DFT-PBEsol gives the bcc-Nb Σ17(410) STGB ([001] tilt axis) (remark: the same calculation in r2SCAN missed its lab check; may depend on the cell's size) a grain boundary energy per unit area of 1.248 J/m2.